According to HSE06, the Sc_Si-O_C associate in 4H-SiC (4H polytype, charge 0, spin 1/2, on the hexagonal site of C and the quasi-cubic site of Si, about C1 symmetry, nucleus: C with 4 Si at 1.86 to 1.89 Å, 1.86 Å from the atom with the most spin, the lower in isotropic coupling's size of 2 such) has an A(¹³C) principal value (smallest in magnitude) of 16.4 MHz, a middle principal component of the carbon-13 HFC tensor (ordered by magnitude) of 16.8 MHz, a ¹³C hyperfine tensor eigenvalue with the largest absolute value of 32.3 MHz and a part of the ¹³C hyperfine constant a_iso due to core-electron spin polarization of -4.16 MHz.
At the HSE06 level, the V_C-V_C associate in C [No. 227] (charge -1, spin 1/2, about Cs symmetry, nucleus: C with 3 C at 1.50 to 1.51 Å, 3.05 Å from the atom with the most spin) (remark: may be spin-contaminated) shows an A(¹³C) principal value (smallest in magnitude) of 109 MHz, a middle principal component of the carbon-13 HFC tensor (ordered by magnitude) of 111 MHz, a ¹³C hyperfine tensor eigenvalue with the largest absolute value of 237 MHz and a part of the ¹³C hyperfine constant a_iso due to core-electron spin polarization of -48.8 MHz.